Computed values

Q: What does r2SCAN give for Ti at the Σ5 (210)[001] symmetric tilt grain boundary in fcc Cu (one solute atom per 0.86 nm²) (remark: not checked against measurements)?
A: The free-surface segregation energy from a substitutional site in bulk Cu (negative if bound) (solute at its most stable site on either fracture surface) is -0.31 eV.